[r2SCAN] a-InGaZnO4 at a low density of 5.24 g/cm³, Ga atom (neighbours O at 1.79, 1.81, 1.85 and 1.86 Å; nearest metal In at 2.88 Å), defect-free, melt-quenched sample 6 (remark: not checked against measurements; a learned potential made the glass): initial-state Ga 1s binding-energy shift (relative to its element's mean in the defect-free film) = -0.36 eV